{"formula": "SiO2 on Si(001) (model 2)", "case": "Si atom (bonded to 3 O at 1.62 to 1.66 Å and 1 Si at 2.53 Å; 1.3 Å from the defect's centre; 2.2 Å into the amorphous SiO2 from the interface) at an O vacancy (charge 0; 2.5 Å into the amorphous SiO2 from the interface) in a stack", "xc": "HSE06 hybrid DFT", "remark": "one small model of the interface", "net charge on Si from ground-state IAO population analysis [e]": 1.39}